First-principles data

Calculations on ZrTa (P-3m1) with EAM (force field) (remark: doubtful: it relaxed to a cell whose proportions differ from the given one's by over 8%) yield an elastic constant C44 of 25.58 GPa and a Poisson's ratio (Hill average) of 0.420. Calculations on Ge1 Si4 Sn2 (#160) with SevenNet-0 (machine-learned potential) yield an elastic constant C44 of 12.74 GPa, a Poisson's ratio (Hill average) of 0.370, a Vickers hardness (empirical estimate) of 2.543 GPa, a longitudinal speed of sound in a polycrystal of 4.462 km/s, a transverse speed of sound in a polycrystal of 2.025 km/s and an elastic Debye temperature of 234.4 K.